Simulation summary

Crystal & System & Theory & Remark & ⁴⁷Ti anisotropic hyperfine coupling b (A∥ = a + 2b) [MHz] \\
\hline
AlN & Ti$_{\mathrm{Al}}$–Hf$_{\mathrm{Al}}$ complex, charge 0, spin 1, about C1 symmetry, nucleus: Ti with 4 N at 1.99 to 2.11 Å, part of the defect and with the most spin & HSE06 & transition-metal guests' couplings missed their lab check; the orbital term is left out, and may be large & -7.56 \\